Calculated properties

| compound | symmetry | method | bulk modulus B [GPa] |
|---|---|---|---|
| LiMg15Al2Te18 | P-1 | r²SCAN | 28 |
| tetragonal Y6GeV5O24 | I-4m2, tetragonal | r²SCAN+U | 139 |
| YAl3C3 | P-31m | r²SCAN | 147 |
| rhombohedral intermetallic Nb3Fe3Al2 | R-3m, rhombohedral | r²SCAN | 161 |